Simulation summary

r2SCAN+rVV10 gives Eu(OH)Br (space group R3m) a formation energy of -2.16 eV per atom. GGA-PBE predicts that K4Li2Y3H10 (space group I4mm) has a formation energy of -0.42 eV per atom. r²SCAN gives Sr2Mn2PdSb4 (space group P4mm) a formation energy of -0.74 eV per atom. r²SCAN gives SrGeN2 (space group I-42d) a formation energy of -0.71 eV per atom. r²SCAN predicts that K2CoP2 (space group Cmcm) has a formation energy of -0.47 eV per atom. r²SCAN gives Tc2OsRh2 (space group R3m) a formation energy of -0.09 eV per atom. r2SCAN+D3 gives Cd4GaSbTe4 (space group R3m) a formation energy of -0.44 eV per atom. r²SCAN predicts that CsNaS (space group P4/nmm) has a formation energy of -1.29 eV per atom. r2SCAN+rVV10 predicts that CsTlY2Te4 (space group P6_3/mmc) has a formation energy of -1.46 eV per atom. r2SCAN+U gives Sr4Fe2Ti2O11 (space group Cmmm) a formation energy of -2.94 eV per atom. r2SCAN+rVV10 predicts that Rb8(O2)Br6 (space group I4/mmm) has a formation energy of -1.76 eV per atom. r2SCAN+U+rVV10 predicts that TlFeF4 (space group P-62m) has a formation energy of -2.40 eV per atom. r²SCAN predicts that Zr2O (space group Pnnm) has a formation energy of -1.96 eV per atom. r²SCAN gives SrZnPF (space group P4/nmm) a formation energy of -2.12 eV per atom. r2SCAN+rVV10 gives PbSnO2 (space group Imma) a formation energy of -1.37 eV per atom. GGA-PBE predicts that MnS3 (space group P2_1/m) has a formation energy of -0.34 eV per atom.